Simulation summary

Na₂TlFeO₄ [No. 10] was studied in optPBE-vdW, where its maximum atom-resolved spin moment equals 3.873 μ_B.